[optB86b-vdW on r2SCAN geometries] Nb₂N (diniobium nitride) (P3̄1m, #162), migration of the Ga interstitial (remark: not checked against measurements): migration barrier within the (001) plane = 1.60 eV, E_m (3D) = 3.11 eV, solution energy at the highest saddle point, relative to bulk Ga = 5.97 eV, true interstitial energy above the ground-state configuration on a host lattice site = 0.40 eV, interstitial migration energy E_m along a path that never takes a substitutional site = 1.20 eV